First-principles data

HfSSe (space group P2/m), +0.5% uniaxial strain along [001]; PBE+D3(BJ) (remark: without LO-TO splitting); ω_max(Γ): 310 cm-1
NaSr3BiO6 (space group R-3c, No. 167), +2.4% [1-100] uniaxial strain; PBE; ⟨ε_⊥⟩: -0.603 %
InLiS (space group C2/m); MACE-MPA-0 (machine-learned potential); volume: 26.6 Å³/atom
Au2HgSnSe4 (space group I-42m, No. 121); MACE-MPA-0 (machine-learned potential); formation energy: -0.15 eV per atom
ordered Ba0.5Sr0.5NbO3 (space group Fm-3m, No. 225); LDA; volume: 12.9 Å³/atom
Mn2AlP2 (space group Cmmm, No. 65); PBE; D_calc: 4.154 g/cc; nearest-neighbor distance averaged over all atoms: 2.410 Å; lattice parameter c: 2.709 Å; average of the 2 shortest interatomic distances from the P site: 2.377 Å
Ni3Ga2Sn2 (space group Cm, No. 8), +1% [100] uniaxial strain; PBE; unit-cell parameter a: 11.99 Å; b: 3.967 Å; lattice parameter c: 5.070 Å; D_calc: 7.912 g/cc; nearest-neighbor distance averaged over all atoms: 2.512 Å; shortest bond length from Ni to its first coordination sphere: 2.468 Å
ReO3-type scandium fluoride; PBE0; computed direct gap E_g,dir: 10.11 eV